Simulation summary

Within HSE12s, a 2D form of monoclinic NbMo3S8 in Cm, No. 8 (2 layers) is found to have a D(E) averaged from about 0.2 eV below to about 0.2 eV above EF of 0.219 states/eV per atom.

The (10-10) facet of hexagonal Y3IrPd2Al3 in P-62m, No. 189 (6.0 Å film) was studied in PBEsol, where its D(E) averaged from about 0.2 eV below to about 0.2 eV above EF equals 0.607 states/eV per atom.

The (100) facet of orthorhombic ZrAsS in Immm, No. 71 (3.6 Å film) was studied in LDA, where its D(E) averaged from about 0.2 eV below to about 0.2 eV above EF equals 0.177 states/eV per atom.

Within LDA, the (101) surface of Zr4CuAs in P4/mcc (4.1 Å film) is found to have a D(E) averaged from about 0.2 eV below to about 0.2 eV above EF of 1.122 states/eV per atom.

cubic LaYInGa in F-43m, No. 216 was studied in rMS-RPBEl, where its D(E) averaged from about 0.2 eV below to about 0.2 eV above EF equals 0.517 states/eV per atom and its mean carrier speed at the Fermi energy equals 4.539 10⁵ m/s.

Within PBEsol, cubic YScInAl in F-43m, No. 216 is found to have a D(E) averaged from about 0.2 eV below to about 0.2 eV above EF of 0.456 states/eV per atom, a Voigt–Reuss–Hill shear modulus of 27.53 GPa, a modulus of elasticity (Hill average) of 73.12 GPa, an elastic stiffness c11 of 80.07 GPa, an elastic stiffness c12 of 66.19 GPa and an elastic stiffness c44 of 62.36 GPa.

Within HSE06, inverse Heusler Fe2CoGe is found to have a D(E) averaged from about 0.2 eV below to about 0.2 eV above EF of 0.559 states/eV per atom, a spin polarisation in the vicinity of the Fermi level of -57.75 % and a largest local spin magnetic moment μ_spin of 3.045 μB.

The (10-10) facet of trigonal Ta5Mo in P-3m1, No. 164 (15.9 Å film) was studied in r2SCAN, where its D(E) averaged from about 0.2 eV below to about 0.2 eV above EF equals 1.135 states/eV per atom.